Calculated properties

- AlB$_3$N$_4$ in P$\bar{6}$m2, no. 187, 8 GPa: rVV10 calculated band gap 3.28 eV